First-principles data

hybrid DFT (HSE06) run on Ti2V2W3 in R-3m, neutral Ti vacancy, 28-atom cell, from the pure elements (remark: doubtful: it includes the strain energy of another functional's geometry) finished: formation energy E_f = 2.99 eV
hybrid DFT (HSE06) run on Ti2Pd5(001) surface in C2/c, #15, thickness t = 3.5 Å (remark: doubtful: it includes the strain energy of another functional's geometry) finished: surface energy per unit area = 1.82 J m-2